DFT results

polar o-phase (Pca21) ZrO$_{2}$ (111) film with 3 layers of metal ions and vacuum on both sides, polar along c, each face carrying 4 H$_{2}$O per 46 Å² surface cell
functional: r2SCAN+rVV10
remark: not checked against measurements
ECN of cation layer 1 from the P+ surface: 6.4
ECN of cation layer 2 from the P+ surface: 6.4
ECN of cation layer 3 from the P+ surface: 6.5

freestanding HfO$_{2}$ membrane with (100) faces and 6 cation layers, derived from the monoclinic P21/c polymorph, 27 Å² surface cell, 2 HCl added to each of the top and bottom faces
functional: r2SCAN+rVV10
remark: not checked against measurements
eff. coordination no., cation layer 1 from the surface, avg. of both faces: 6.7
eff. coordination no., cation layer 2 from the surface, avg. of both faces: 6.8
eff. coordination no., cation layer 3 from the surface, avg. of both faces: 6.8

polar o-phase (Pca21) Hf$_{0.5}$Zr$_{0.5}$O$_{2}$ (010) film with 4 layers of metal ions and vacuum on both sides, 2 H$_{2}$O adsorbed for every 27 Å² of each face, alternately stacked Hf and Zr planes, polar direction parallel to c
functional: r2SCAN+rVV10
remark: not checked against measurements
eff. coordination no., cation layer 1 from the surface, avg. of both faces: 6.8
eff. coordination no., cation layer 2 from the surface, avg. of both faces: 6.8